First-principles data

With r2SCAN+rVV10//rev-vdW-DF2, we obtain for OH* on NbSi₂(10-12) (Si-terminated) with 13.7 O per nm² pre-adsorbed (periodic surface cell of 1.53 square nanometres) (remark: the same calculation in rev-vdW-DF2 missed its lab check on clean surfaces; the surface itself rearranges; the layer has a lower arrangement that the search missed; may include a further rebuilding of the surface) a formation energy (against H2O(g) and H2(g)) of -2.86 eV. With transition-state theory with Eckart tunneling on r2SCAN-D4//ωB97X-D3(BJ), we obtain for the gas-phase protolysis Al(N(CH3)2)3 + CH3SH → Al(N(CH3)2)2(CH3S) + HN(CH3)2 (remark: the same calculation in ωB97M-V missed its lab check on rates; overstated, as the saddle lies below the reactants) a log10 of the rate constant in cm³ molecule⁻¹ s⁻¹ (100 °C, high-pressure limit) of -10.3, a log10 of the rate constant in cm³ molecule⁻¹ s⁻¹ (200 °C, high-pressure limit) of -11.1, a log10 of the rate constant in cm³ molecule⁻¹ s⁻¹ (300 °C, high-pressure limit) of -11.6 and a log10 of the rate constant in cm³ molecule⁻¹ s⁻¹ (400 °C, high-pressure limit) of -12.0. With DFT (r2SCAN), we obtain for the yttrium–yttrium complex (Y_Hf–Y_Hf) in polar orthorhombic HfO₂ (Pca2₁) (most stable configuration of each charge state) (remark: the pair may not be bound; not checked against measurements) a lowest principal value of the elastic dipole (positive if it expands the crystal) (charge -2, Fermi level at the valence band top) of 15.7 eV, a middle principal value of the elastic dipole (positive if it expands the crystal) (charge -2, Fermi level at the valence band top) of 21.1 eV and a highest principal value of the elastic dipole (positive if it expands the crystal) (charge -2, Fermi level at the valence band top) of 28.4 eV. With r2SCAN+rVV10, we obtain for (Sc, Mo)-codoped t-HfO₂ (P42/nmc) with dopants on 12.5% and 6.25% of cation sites, respectively (zero stress, one Hf₂₆Sc₄Mo₂O₆₄ special quasirandom structure (SQS)) (remark: the tetragonal cell is distorted, and is tetragonal only on average) a volume per cation site of 32.98 Å³. With hybrid DFT (HSE06), we obtain for polar orthorhombic (Pca21) HfO2 with Ba on 6.25% of the cation sites and Ta on 12.5% of the cation sites (stress-free, one quasi-random Hf26Ta4Ba2O64 cell, single domain, axis 1 the long one and 3 along the polarization as counted from fluorite) (remark: not checked against measurements) an elastic constant C44 of 90 GPa, an elastic constant C55 of 68 GPa and an elastic constant C66 of 106 GPa. Calculations on lithium diffusion via vacancies in NbC (Fm-3m) (on the Nb sublattice, in a pair with one Nb vacancy) with DFT (r2SCAN) yield a Bader charge of Li (at the transition state) of 0.86 e, a magnetic moment of Li (at the transition state) of 0 μB, a relaxation volume (at the transition state) of 1.5 Å³, a shortest Li-C distance (at the transition state) of 2.03 Å and a shortest Li-Nb distance (at the transition state) of 2.54 Å. Calculations on the reaction O-AlMe2* + O3 → O-AlMe(OOOMe)* (oxidant's insertion; following O-H* + AlMe3 → O-AlMe2* + CH4; the grafted Al is bonded to one O and one OH of the surface) on α-cristobalite SiO2(101) with 4.9 single silanols per nm² (1.63 nm² cell) with RPBE//r2SCAN+rVV10 (remark: not checked against measurements) yield a reaction energy (from the separated reactants to the product) of -2.43 eV and a reaction energy (from the separated reactants to the product, at the best site found) of -2.74 eV. Calculations on the aqueous equilibrium [Cd(C4H4O6)(H2O)5] ⇌ [Cd(C4H4O6)(OH)(H2O)2]⁻ + 2 H2O + H⁺ (ligand, in any protonation state: L-tartrate) with LC-ωPBE-D3(BJ)/SMD//B3LYP-D4 with no outer waters and a literature proton hydration energy (remark: the same calculation in ωB97M-V/SMD missed its lab check; the method's mean absolute error on like measurements is 4.1 log units) yield a pKa at 25 °C of 10.0. Calculations on the reaction Ge-Se + H2S → Ge-SH + H-Se of one molecule with one Ge-Se bond in amorphous phase of GeSe₂ (at a typical Ge–Se–Ge linkage of 80°, breaking bond 2.39 Å, target Ge bonded to 4 Se, leaving Se to 2 Ge) with transition-state theory on r2SCAN+rVV10 (remark: not checked against measurements; a learned potential made the glass; no tunnelling or back reaction) yield a log10 of the prefactor in s⁻¹ (including the zero-point term, 25 °C) of 13.1, a log10 of the rate constant in s⁻¹ (once the molecule is beside the bond, 400 °C) of 6.9, a log10 of the rate per bond in s⁻¹ (in equilibrium with the gas at 1 bar, 400 °C) of -4.4, a log10 of the prefactor in s⁻¹ (including the zero-point term, 400 °C) of 12.7, a log10 of the rate constant in s⁻¹ (once the molecule is beside the bond, 900 °C) of 9.2 and a log10 of the rate per bond in s⁻¹ (in equilibrium with the gas at 1 bar, 900 °C) of -0.3. With G0W0@ωB97X-D3(BJ)//ωB97X-D3(BJ), we obtain for gaseous ClO3 (name: chlorine trioxide) (remark: not checked against measurements) a binding energy of occupied level 1 (counted from the highest, with levels of like energy grouped) of 12.1 eV, a binding energy of occupied level 2 (counted from the highest, with levels of like energy grouped) of 12.8 eV, a binding energy of occupied level 3 (counted from the highest, with levels of like energy grouped) of 13.7 eV, a binding energy of occupied level 4 (counted from the highest, with levels of like energy grouped) of 14.4 eV, a binding energy of occupied level 5 (counted from the highest, with levels of like energy grouped) of 15.1 eV and a binding energy of occupied level 6 (counted from the highest, with levels of like energy grouped) of 15.6 eV. Calculations on the gas-phase dissociative electron attachment e⁻ + V(NtBu)F3 → VF3⁻ + NtBu with r2SCAN-D4//ωB97X-D3(BJ) (remark: not checked against measurements) yield a thermochemical threshold energy at 0 K of 2.67 eV. With HSE06 on r2SCAN geometries, we obtain for an O atom (bonded to 3 In and 1 Zn; 3.99 Å from the defect) at an O vacancy holding one H (charge -1; as H on metal; the missing O was bonded to 4 In; nearest metals In at 1.7 Å, In at 2.4 Å, In at 2.4 Å, In at 2.8 Å and Zn at 3.4 Å) in indium zinc oxide (amorphous, 5 In per 1 Zn) (remark: such values missed their lab check; a learned potential made the glass; metals trap two of the electrons, and in HSE06 such forms are almost never as stable as charge +1) a quadrupole coupling C_Q of ¹⁷O of 1.92 MHz. With DFT (r2SCAN), we obtain for Zn₂SnO₄ (P₄₁₂₂):Ti_Zn 12.5%, 3.1×10²¹ cm⁻³ (dopants: neutral and periodic, site neighbors: 6 O, lattice: undoped r2SCAN, SOC: off) (remark: not checked against measurements; the valence band edge is ill-defined) a mean energy of the third-lowest majority-spin Ti d level in the conduction band (above the valence band edge) of 4.05 eV, a bottom of the third-lowest majority-spin Ti d level in the conduction band (above the valence band edge) of 3.83 eV, a top of the third-lowest majority-spin Ti d level in the conduction band (above the valence band edge) of 4.33 eV, a filling of the third-lowest majority-spin Ti d level in the conduction band of 0.0 % and a share on Ti of the third-lowest majority-spin Ti d level in the conduction band of 77 %. Calculations on interstitial B at the coincidence interface of Si-terminated CoSi2(111) with two sheets of graphene (most stable interstitial site that displaces no host atom, one solute atom per 1.10 nm², matched at 3:7 surface cells, rotated by 10.9°, graphene strained by 0.1% and 0.1%) with r2SCAN+rVV10 (remark: not checked against measurements; an idealized interface, with no sites tried inside the graphene; it's nearly two separate defects in one place) yield a segregation energy from its most stable form, which pushes one Co off its site into an interstice, in bulk CoSi2 (negative if bound) of -0.17 eV. With DFT (r2SCAN), we obtain for an O atom (bonded to 1 Ga and 2 Zn; 3.96 Å from the defect) at an O vacancy holding one H (charge +1; as H on metal; the missing O was bonded to 3 Ga; nearest metals Ga at 1.7 Å, Ga at 2.7 Å, Ga at 2.8 Å, Ga at 3.1 Å and Ga at 3.4 Å) in gallium zinc oxide (amorphous, 5 Ga per 1 Zn) (remark: such values missed their lab check; a learned potential made the glass) a quadrupole coupling C_Q of ¹⁷O of 5.03 MHz and a field-gradient asymmetry η of 0.67. With hybrid DFT (HSE06), we obtain for an O vacancy near the interface of HfO2 on GaN(0001) (3.3 Å into the amorphous HfO2 from interface 1, the Ga face, (0001), of GaN against HfO2, at a site bonded to 4 Hf) (remark: one site in one model; not converged with the cell's size; this method missed its lab check) an effective correlation energy U (charge 0) of 1.05 eV and an effective correlation energy U (charge -1) of -0.36 eV. Calculations on an O atom (bonded to 2 In and 2 Zn; 2.77 Å from the defect) at interstitial H (charge +1; as a hydroxyl; nearest metals Zn at 2.4 Å, Zn at 2.5 Å, Zn at 2.5 Å, In at 2.6 Å and Zn at 2.6 Å) in indium zinc oxide (amorphous, 1 In per 2 Zn) with LAK on r2SCAN geometries (remark: such values missed their lab check; a learned potential made the glass) yield a quadrupole coupling C_Q of ¹⁷O of 2.41 MHz. Calculations on the gold–sodium complex (Au_Si–Naᵢ) in c-Si (charge -1, spin 1/2, about C1 symmetry, nucleus: Au with 4 Si at 2.33 to 2.50 Å and 1 Na at 2.57 Å, part of the defect, 2.5 Å from the atom with the most spin) with hybrid DFT (HSE06) (remark: transition-metal guests' couplings missed their lab check; the orbital term is left out, and may be large) yield an isotropic ¹⁹⁷Au hyperfine coupling a of -20.0 MHz and an axial ¹⁹⁷Au hyperfine coupling b (A∥ = a + 2b) of 17.0 MHz. With hybrid DFT (HSE06), we obtain for a tantalum dopant on a cadmium site in ordered Mg₀.₇₅Cd₀.₂₅Te (P-43m) (chemically ordered alloy) (remark: spin-orbit coupling matters here, and is left out; less sure for a partly filled d or f shell; a charge may not be stable; the host's gap may be too narrow) a transition level above valence band (+3/+2) of 0.10 eV and a transition level below conduction band (+3/+2) of 2.65 eV. Calculations on a Zn atom (bonded to 4 O; 3.82 Å from the defect) at an O vacancy holding one H (charge +1; as H on metal; the missing O was bonded to 1 In and 2 Zn; nearest metals Zn at 1.9 Å, In at 1.9 Å, Zn at 2.4 Å, In at 3.4 Å and In at 3.5 Å) in indium zinc oxide (amorphous, 2 In per 1 Zn) with LAK on r2SCAN geometries (remark: such values missed their lab check; a learned potential made the glass) yield a quadrupole coupling C_Q of ⁶⁷Zn of -22.6 MHz. Calculations on an O atom (bonded to 1 In and 2 Ga; 3.89 Å from the defect) at interstitial H (charge -1; as a hydroxyl; nearest metals Ga at 2.5 Å, In at 2.7 Å, Ga at 3.1 Å, In at 3.2 Å and Ga at 3.2 Å) in indium gallium oxide (amorphous, 1 In per 2 Ga) with DFT (r2SCAN) (remark: such values missed their lab check; a learned potential made the glass; the structure isn't a minimum in HSE06; metals trap two of the electrons, and in HSE06 such forms are almost never as stable as charge +1; includes a lasting rearrangement of the glass) yield a quadrupole coupling C_Q of ¹⁷O of 3.01 MHz and a field-gradient asymmetry η of 0.68. Calculations on an O atom (bonded to 1 H at 0.97 Å and 2 Ga at 1.91 to 1.98 Å; bonded to the added H; 3.5 Å into the amorphous InGa3Zn2O8 from the interface) at an O vacancy with added 2 H (charge +2; 5.9 Å into the amorphous InGa3Zn2O8 from the interface) in a stack of amorphous HfO2 on amorphous InGa3Zn2O8 with r2SCAN ΔSCF on HSE06 geometries (remark: atoms' shifts narrowly missed their lab check; one small model of the interface; includes a wider rearrangement of the stack; atoms move off their sites; the passivant doesn't stay bonded at the defect) yield a core-level O 1s binding-energy shift (relative to the same atom without the defect) of 2.19 eV. Calculations on the previously adsorbate-free (110) face of rutile-structure SnO₂ loaded with 7.0 HF per square nanometer (in-plane supercell area: 1.29 nm2) with r2SCAN+rVV10 (remark: sensitive to the slab's thickness) yield a mean Bader charge (added F bonded to 1 Sn) of -0.75 e and a mean F-Sn bond length (added F bonded to 1 Sn) of 1.970 Å. Calculations on P21/c HfO₂ co-doped with 3.12% Al on the cation sublattice and 1.56% H on the anion sublattice (zero stress, one Hf₃₁AlO₆₃H special quasirandom structure (SQS)) with hybrid DFT (HSE06) (remark: not checked against measurements) yield a calculated band gap (counting any defect levels) of 5.7 eV. Calculations on the etch step F(g) → F (on the site's own Si), with the surface's Si-Si parted (the first reaction of F• near the Si-Ge dimer bond of (*GeF)(*Si)2SiF) on Si₀.₅Ge₀.₅(100)-(2×1) slab with every dimer atom bonded to a single F (site Si initially bonded to F (1.59 Å), Si (2.35 Å), Si (2.36 Å) and Ge (2.47 Å), 1.22 nm² cell) with r2SCAN+rVV10 (remark: this method missed its lab check on barriers; a barrierless path may exist; a lower path may exist; another bond may react more easily; its electronic state is in doubt; one random arrangement of the alloy; semilocal DFT tends to lower or remove radicals' barriers; the etchant has already bound at the start; the saddle covers only part of the step; the saddle may be that of another motion) yield a reverse barrier of 0.87 eV. Calculations on the reaction Al(CH3CH(CH2)CH3)I2* → AlI2* + CH3CH(CH2)CH3* on Al/Cu-terminated η2-CuAl(001) (axes b < c < a) with harmonic transition-state theory on optB88-vdW//rev-vdW-DF2 (remark: the same calculation in rev-vdW-DF2 missed its lab check on barriers) yield a log10 of the forward rate constant in s⁻¹ (200 °C) of 6.2, a log10 of the forward rate constant in s⁻¹ (300 °C) of 7.3, a log10 of the forward rate constant in s⁻¹ (400 °C) of 8.0, a log10 of the backward rate constant in s⁻¹ (300 °C, per site at unit coverages) of 8.7 and a log10 of the reaction probability per collision from the gas (300 °C) of 0.0. Calculations on gaseous SnH2I2 (name: dihydridodiiodotin) with G0W0@ωB97X-D3(BJ)//ωB97X-D3(BJ) (remark: not checked against measurements) yield a binding energy of occupied level 8 (counted from the highest, with levels of like energy grouped) of 21.7 eV. Calculations on a beryllium dopant on a nitrogen site in Ti₂CN (I4₁/amd) (chemically ordered alloy) with optB86b-vdW on r2SCAN geometries (remark: not checked against measurements) yield a solution energy (against bulk Be and N2) of 5.13 eV. With DFT (r2SCAN), we obtain for Mg-segregated Mo(110)/3C-SiC(111) coincidence interface, Si-terminated (lowest-energy site, one solute atom per 0.84 nm², 6:5 surface unit cell match, twist angle 19.5°, SiC strain 2.3% and 0.2%) (remark: an idealized interface, with no sites tried inside the SiC) a shortest Mg-C distance from the solute of 2.52 Å, a shortest Mg-Mo distance from the solute of 2.58 Å, a shortest Mg-Si distance from the solute of 2.62 Å, a Bader charge of the Mg solute of 1.58 e and a Voronoi volume of the Mg solute of 18.0 Å³. Calculations on Mg/Ti co-substituted wurtzite AlN with cation-site fractions of 8.33% Mg and 8.33% Ti ((0001)-oriented film at -2% epitaxial strain, biaxial, one Al₄₀Mg₄Ti₄N₄₈ special quasirandom structure, uniform switching through the hexagonal layered (h-BN-type) phase) with r2SCAN+rVV10 (remark: this method missed its lab check; real films switch at far lower fields) yield an intrinsic coercive field from the path's steepest slope (forward) of 39.4 MV/cm and an intrinsic coercive field from the path's steepest slope (backward) of 38.0 MV/cm. With rev-vdW-DF2, we obtain for an ordered monolayer of the amine C12H27N (R-NH2 → RNH2*, R = dodecyl) on pristine ZrN(100) (grafting density 4.77 molecules/nm², 1 per simulation cell) (remark: not checked against measurements) a reaction energy per molecule (from the uncoated surface and the gas, negative if favourable) of -1.83 eV, a reaction energy per area (from the uncoated surface and the gas, negative if favourable) of -8.7 eV/nm² and a work function of the uncoated surface of 2.73 eV. Calculations on the surface step SiH₃Cl* → SiH₂Cl* + H* on the Ni termination of δ-Ni₂Si(100) (cell axes b < a < c) covered beforehand with 5.7 CO per nm² (periodic surface cell of 1.05 square nanometres) with rev-vdW-DF2 (remark: not checked against measurements; the layer rearranges into a higher form than its reference, and a lower one may exist; it may split as it lands) yield a reaction energy (each species adsorbed separately) of -0.01 eV.